According to rev-vdW-DF2, the band of the C-H stretch of CH bonded to two C and Ir (4 modes per cell) at the reacting site after the step O-H* + Ir(MeCp)(chd) → O-Ir(chd)* + MeCpH (chd = 1,3-cyclohexadiene) on (101)-oriented alpha-cristobalite SiO2 with 4.9 Q3 Si-OH surface sites per nm² (1.6 nm² cell) (remark: the product may have lower forms) has a mean internuclear distance r of the bonds taking part in the stretch of 1.095 Å. At the PBEsol on HSE06 geometries level, Si on Zr's site next to Ti on Zr's site in monoclinic ZrO2 (P21/c) (charge +1, spin 1/2, about C1 symmetry, nucleus: Si with 4 O at 1.64 to 1.68 Å, part of the defect, 2.83 Å from the atom with the most spin) (remark: a lower, rearranged state exists; the isotropic part lacks core polarization) shows a ²⁹Si isotropic hyperfine coupling constant of 17.3 MHz and an axial component b of the ²⁹Si hyperfine tensor (A∥ = a + 2b) of 0.77 MHz. According to r²SCAN+rVV10, an individual hafnium adatom on the surface of monolayer 1T-SnS2 (remark: this method missed its lab check on metal adatoms; may depend on the cell and k-mesh) has an adatom binding energy relative to the free atom (negative = bound) of -6.610 eV. According to RPBE//rev-vdW-DF2, atomic I adsorbed on Si-terminated tetragonal WSi2(112) precovered with 18.5 W per nm² (1.24 nm² cell) (remark: the same calculation in rev-vdW-DF2 missed its lab check on clean surfaces; the layer is metastable) has an adsorbate binding energy (negative = attractive) of -3.82 eV and a ΔE_ads relative to the clean surface (positive = weaker adsorption) of -1.47 eV. At the r²SCAN+rVV10 level, the etch step (*Ge)SiH(OH)2 + H2O(g) → *GeH + SiH(OH)3(g) (H2O breaking the last Si-Ge back bond) on Ge(111) with a monolayer of H (one on each outermost Ge atom) (1.25 nm² cell) shows a change in outward dipole moment per cell from the initial surface to the transition state of 0.43 e Å, a transition-state Hirshfeld charge of the reacting germanium atom of -0.09 e, a transition-state Hirshfeld charge of the reacting silicon atom of 0.47 e, a transition-state Hirshfeld charge of the reacting oxygen atom of -0.11 e, a transition-state Hirshfeld charge of the reacting hydrogen atom of 0.14 e and a change in outward dipole moment per cell after the reaction step and removal of any gaseous product, relative to the surface before the step of 0.23 e Å. At the PBEsol on HSE06 geometries level, a F_N-Mg_Ga pair in wurtzite gallium nitride (P63mc) (charge 0, spin 1/2, about C1 symmetry, nucleus: F with 1 Mg at 1.99 Å and 2 Ga at 2.02 to 2.03 Å, part of the defect, 2.69 Å from the atom with the most spin) (remark: this charge is never the stable one; in a test radical the isotropic part was over 25% off the all-electron value) shows a ¹⁹F isotropic hfc constant of 1138 MHz and an axial component b of the fluorine-19 hyperfine interaction (A∥ = a_iso + 2b) of 84.0 MHz. At the PBEsol on HSE06 geometries level, the Pt_Hf defect in HZO (Pc) (polar orthorhombic phase, Hf and Zr in alternate (001) planes, charge -1, spin 1/2, about C1 symmetry, nucleus: Pt with 5 O at 2.02 to 2.20 Å, part of the defect and with the most spin) (remark: transition-metal guests' couplings missed their lab check; the orbital term is left out, and may be large) shows an axial component (A∥ − A_iso)/2 of the ¹⁹⁵Pt hyperfine tensor of 235 MHz. According to RPBE, O at a vacancy of Cu near Cu on Al's site in Cu3Al (Pmmn) (with the a axis shorter than b) (remark: not checked against measurements) has a formation energy relative to that of interstitial O next to a vacancy of Al of -0.61 eV. At the HSE06 + one-dimensional multiphonon theory level, Mn on B's site in BN (F-43m) (net spin 3 μB at charge +1 and 4 μB at charge 0, in a metastable form at charge +1) (remark: from an extrapolated curve; such values missed their lab check badly, and real capture can be far faster) shows a direct non-radiative multiphonon capture cross-section for holes at 300 K, defect initially in charge state 0 of 8.3e-18 cm², a direct non-radiative multiphonon capture cross-section for holes at 150 K, defect initially in charge state 0 of 9.2e-18 cm², a direct non-radiative multiphonon capture cross-section for holes at 450 K, defect initially in charge state 0 of 1.1e-17 cm², a direct multiphonon hole capture coefficient at 300 K for the defect in charge state 0 of 9.7e-11 cm³/s and an activation energy of the hole capture cross section near 300 K for charge state 0 of 0.01 eV. According to r²SCAN+rVV10, the reaction C=C + NH3 → C(NH2)-CH of one molecule with one C=C bond in a-C:H with a hydrogen content of 36 at.% (simulation cell C96H54) (at one 1.34 Å bond picked as typical, with the attacked C bonded to 1 H and 2 C, and the double bond's other C to 3 C at angles of 117° and 126° to the bond, before the molecule comes) (remark: the glass is a bond-switching model) has an atoms-in-molecules (AIM) charge on the C undergoing attack of 0.12 e and an atoms-in-molecules charge of the double bond's other C of -0.17 e. At the PBEsol on HSE06 geometries level, Mg on Al's site next to interstitial H in wurtzite AlN (P63mc) (charge -1, spin 1/2, about Cs symmetry) (remark: this charge is never the stable one) shows a combined contribution of all aluminum atoms to the net spin magnetisation of 0.11 electrons, a combined contribution of all hydrogen atoms to the net spin magnetisation of 0.47 electrons, a combined contribution of all magnesium atoms to the net spin magnetisation of 0.00 electrons and a combined contribution of all nitrogen atoms to the net spin magnetisation of 0.42 electrons. According to rev-vdW-DF2 on r²SCAN+rVV10 geometries, one N2 molecule in non-crystalline LaAlO3 (remark: not checked against measurements; a learned potential made the glass; in some cells counted from a lower form of the glass) has a ΔE_sol (free gas → lowest-energy site, negative if exothermic, median over 5 cells) of 0.69 eV.